First-principles data

gas-phase dissociative electron attachment e⁻ + SiCpCl3 → SiCl3⁻ + Cp
functional: CCSD(T)//ωB97X-D3(BJ)
remark: not checked against measurements
thermochemical onset at 0 K: 0.38 eV

RC of the gas-phase protolysis Pt(acac)2 + (CH3)2NNH2 -> Pt(CH3N(CH3)NH)(acac) + Hacac, singlet; Hacac: acetylacetone (enol), acac: acetylacetonate
functional: PBE0-D3(BJ)//ωB97X-D3(BJ)
remark: not checked against measurements
relative enthalpy at 298 K (vs. separated reactants): -28.7 kJ mol⁻¹

amorphous 1:4:1 indium-gallium-zinc oxide, O atom (bonded to 3 Ga and 1 Zn; 2.84 Å from the defect) at an O vacancy holding one H (charge +1; as H on metal; the missing O was bonded to 2 Ga; nearest metals Ga at 1.8 Å, Ga at 2.4 Å, Zn at 2.7 Å, Ga at 2.9 Å and Zn at 3.0 Å)
functional: r²SCAN
remark: such values missed their lab check; a learned potential made the glass
oxygen-17 quadrupolar coupling C_Q: 2.35 MHz
EFG tensor asymmetry: 0.52

Ge(100)-2×1 with both atoms of every dimer capped by a single H, reaction Ge-H* + SiH2Cl2 → Ge-SiH2Cl* + HCl (ligand exchange on a hydrogen-ended surface), 1.28 nm² simulation cell
functional: transition-state theory on ωB97M-V//r2SCAN+rVV10 with a CCSD(T) cluster correction
remark: not checked against measurements
base-10 logarithm of the per-site rate (s⁻¹, per free site) of barrier crossing from the gas at 1 Torr and 100 °C: -19.8
base-10 logarithm of the per-site rate (s⁻¹, per free site) of barrier crossing from the gas at 1 Torr and 200 °C: -15.2
base-10 logarithm of the per-site rate (s⁻¹, per free site) of barrier crossing from the gas at 1 Torr and 300 °C: -12.1
base-10 logarithm of the per-site rate (s⁻¹, per free site) of barrier crossing from the gas at 1 Torr and 400 °C: -10.0
log10 of the rate constant in s⁻¹ from the adsorbed state at 100 °C: -12.9
log10 of the rate constant in s⁻¹ from the adsorbed state at 200 °C: -7.5